## zinc-blende BN, Mg_{B}
DD-RSH-CAM results
remark: this method missed its lab check on levels
zero-phonon line (ZPL) for electron capture at q = 0: 5.33 eV
relaxation energy E_rel (electron capture, initial charge 0): 0.54 eV
average phonon energy for electron capture in charge state 0: 137 meV
HR factor S, lower limit (e⁻ capture, charge state 0): 3.9
classical barrier for electron capture by multiphonon emission at a center of charge 0: 10.68 eV
photoluminescence peak energy for radiative recombination of a conduction-band electron with the defect in charge state 0: 4.79 eV

## rhombohedral TiBaO3, In_{Ba}
r²SCAN with HSE06 band edges results
remark: a charge may not be stable; this method missed its lab check on levels
zero-phonon line (ZPL) for hole capture at q = 0: 2.61 eV
Franck-Condon shift dFC for capture of a hole by a center of charge 0: 0.94 eV
mean energy of the phonons coupled to hole capture by a centre of charge 0: 41 meV
Huang–Rhys factor S (lower bound, hole capture, q = 0): 23.1
ΔEb (classical, nonradiative hole capture, q = 0): 0.74 eV
FWHM at 300 K of the luminescence from hole capture by a centre of charge 0: 0.57 eV

## cubic diamond (C), Pd_{C}
DD-RSH-CAM results
zero-phonon line (ZPL) for electron capture at q = +1: 3.08 eV
relaxation energy E_rel (electron capture, initial charge +1): 0.29 eV
average phonon energy for electron capture in charge state +1: 86 meV
HR factor S, lower limit (e⁻ capture, charge state +1): 3.4
classical barrier for electron capture by multiphonon emission at a center of charge +1: 6.63 eV
photoluminescence peak energy for radiative recombination of a conduction-band electron with the defect in charge state +1: 2.79 eV

## monoclinic HfO2 (P21/c), Ag_{i}
DD-RSH-CAM results
remark: a lower state may be missing; the carriers may be the host's own; this method missed its lab check on levels
zero-phonon line (ZPL) for electron capture at q = +2: 4.65 eV
relaxation energy E_rel (electron capture, initial charge +2): 1.53 eV
average phonon energy for electron capture in charge state +2: 63 meV
classical barrier for electron capture by multiphonon emission at a center of charge +2: 1.59 eV
photoluminescence peak energy for radiative recombination of a conduction-band electron with the defect in charge state +2: 3.12 eV
PL FWHM (300 K, electron capture, initial charge +2): 0.80 eV

## Pb2ZrTiO6 (R3m), Ce on Pb's site, on the 3a site with 9 O neighbours at a mean 2.77 Å
r²SCAN with HSE06 band edges results
remark: not checked against measurements
zero-phonon line (ZPL) for electron capture at q = +2: 2.27 eV
relaxation energy E_rel (electron capture, initial charge +2): 0.87 eV
average phonon energy for electron capture in charge state +2: 51 meV
HR factor S, lower limit (e⁻ capture, charge state +2): 17.1
classical barrier for electron capture by multiphonon emission at a center of charge +2: 0.56 eV
PL FWHM (300 K, electron capture, initial charge +2): 0.57 eV

## rutile (TiO2), Mo_{Ti}
r²SCAN with HSE06 band edges results
zero-phonon line (ZPL) for hole capture at q = +1: 2.25 eV
Franck-Condon shift dFC for capture of a hole by a center of charge +1: 0.96 eV
mean energy of the phonons coupled to hole capture by a centre of charge +1: 76 meV
Huang–Rhys factor S (lower bound, hole capture, q = +1): 12.7
ΔEb (classical, nonradiative hole capture, q = +1): 0.43 eV
FWHM at 300 K of the luminescence from hole capture by a centre of charge +1: 0.67 eV

## CuAu-I AlGaAs2, Cu_{Ga}, ordered alloy
r²SCAN with HSE06 band edges results
remark: this method missed its lab check on levels
zero-phonon line (ZPL) for electron capture at q = -1: 0.96 eV
relaxation energy E_rel (electron capture, initial charge -1): 0.12 eV
PL FWHM (300 K, electron capture, initial charge -1): 0.19 eV

## zinc-blende AlP (F-43m), Fe_{Al}
DD-RSH-CAM results
remark: this method missed its lab check on levels
zero-phonon line (ZPL) for hole capture at q = -1: 1.35 eV
Franck-Condon shift dFC for capture of a hole by a center of charge -1: 0.20 eV
mean energy of the phonons coupled to hole capture by a centre of charge -1: 51 meV
Huang–Rhys factor S (lower bound, hole capture, q = -1): 3.9
ΔEb (classical, nonradiative hole capture, q = -1): 1.68 eV
peak emission energy Eem for hole capture at charge -1 (if radiative): 1.15 eV

## Al3YN4 (Cm), C_{N}, ordered alloy, lattice site 2a, coordination shell Al ×2, Y ×2 at avg. 1.99 Å
HSE06 results
remark: not checked against measurements
zero-phonon line (ZPL) for hole capture at q = -1: 2.12 eV
Franck-Condon shift dFC for capture of a hole by a center of charge -1: 0.57 eV
mean energy of the phonons coupled to hole capture by a centre of charge -1: 70 meV
Huang–Rhys factor S (lower bound, hole capture, q = -1): 8.1
ΔEb (classical, nonradiative hole capture, q = -1): 1.06 eV
peak emission energy Eem for hole capture at charge -1 (if radiative): 1.55 eV

## Al7InN8 (Cm), As_{N}, alloy with ordered site occupancy, 2a crystallographic site with 4 adjacent aluminum atoms, 1.94 Å away on average
r²SCAN with HSE06 band edges results
zero-phonon line (ZPL) for electron capture at q = +1: 3.27 eV
relaxation energy E_rel (electron capture, initial charge +1): 0.74 eV
average phonon energy for electron capture in charge state +1: 62 meV
HR factor S, lower limit (e⁻ capture, charge state +1): 11.8
classical barrier for electron capture by multiphonon emission at a center of charge +1: 2.18 eV
PL FWHM (300 K, electron capture, initial charge +1): 0.55 eV

## quartz (SiO2) (P3221), Ge_{Si}
r²SCAN with HSE06 band edges results
remark: an unsure finite-size correction
zero-phonon line (ZPL) for hole capture at q = -2: 6.22 eV
Franck-Condon shift dFC for capture of a hole by a center of charge -2: 2.59 eV
mean energy of the phonons coupled to hole capture by a centre of charge -2: 53 meV
ΔEb (classical, nonradiative hole capture, q = -2): 1.27 eV
FWHM at 300 K of the luminescence from hole capture by a centre of charge -2: 0.99 eV

## MgO, Cr_{i}
r²SCAN with HSE06 band edges results
remark: a lower state may be missing; an unsure finite-size correction
zero-phonon line (ZPL) for electron capture at q = +3: 3.47 eV
relaxation energy E_rel (electron capture, initial charge +3): 1.83 eV
average phonon energy for electron capture in charge state +3: 70 meV
HR factor S, lower limit (e⁻ capture, charge state +3): 26.3
classical barrier for electron capture by multiphonon emission at a center of charge +3: 0.36 eV
PL FWHM (300 K, electron capture, initial charge +3): 0.90 eV

## AlN, H_{N}
r²SCAN with HSE06 band edges results
zero-phonon line (ZPL) for hole capture at q = 0: 3.07 eV
Franck-Condon shift dFC for capture of a hole by a center of charge 0: 1.62 eV
FWHM at 300 K of the luminescence from hole capture by a centre of charge 0: 0.79 eV

## 4H-SiC, F_{C}, Wyckoff 2b site, 4-fold coordinated by Si, mean neighbour distance 1.88 Å
r²SCAN with HSE06 band edges results
remark: a charge may not be stable
zero-phonon line (ZPL) for electron capture at q = +2: 1.82 eV
relaxation energy E_rel (electron capture, initial charge +2): 0.69 eV
average phonon energy for electron capture in charge state +2: 36 meV
HR factor S, lower limit (e⁻ capture, charge state +2): 19.2
classical barrier for electron capture by multiphonon emission at a center of charge +2: 0.46 eV
PL FWHM (300 K, electron capture, initial charge +2): 0.48 eV

## normal spinel Al2MgO4, C_{Al}
r²SCAN with HSE06 band edges results
remark: this method missed its lab check on levels
zero-phonon line (ZPL) for hole capture at q = 0: 4.02 eV
Franck-Condon shift dFC for capture of a hole by a center of charge 0: 1.97 eV
mean energy of the phonons coupled to hole capture by a centre of charge 0: 74 meV
Huang–Rhys factor S (lower bound, hole capture, q = 0): 26.7
ΔEb (classical, nonradiative hole capture, q = 0): 0.53 eV
FWHM at 300 K of the luminescence from hole capture by a centre of charge 0: 0.95 eV

## ScAl7N8 (Cm), Zn on Sc's site, an ordered alloy
HSE06 results
remark: not checked against measurements
zero-phonon line (ZPL) for electron capture at q = 0: 4.27 eV
relaxation energy E_rel (electron capture, initial charge 0): 0.68 eV
average phonon energy for electron capture in charge state 0: 72 meV
HR factor S, lower limit (e⁻ capture, charge state 0): 9.4
classical barrier for electron capture by multiphonon emission at a center of charge 0: 4.77 eV
photoluminescence peak energy for radiative recombination of a conduction-band electron with the defect in charge state 0: 3.59 eV